According to DFT-r2SCAN, Ca2Au6Sn3 (P-62m) has a volume of 23 Å³/atom. At the r²SCAN+rVV10 level, C20H40Ag2N2O6S8 (P-1) shows an electron density of states mass of 11 m_e, an effective density of conduction states at 300 K of 8.7e+20 per cm³, a distance to the next conduction band of 0.00 eV, a hole mass of 5.8 m_e, a hole density of states mass of 4.4 m_e and an effective density of valence states at 300 K of 2.3e+20 per cm³.